Simulation summary

## F2 adsorbed on Si(100)-(2×1), with one NH2 and one H on each dimer, and every NH2 on the same side of the row, coverage 0.85 per nm², reacted: split into 2 × F (on Si), 1 F-F bond opened
r²SCAN+rVV10 results
shortest bond from adsorbate F to surface Si: 1.61 Å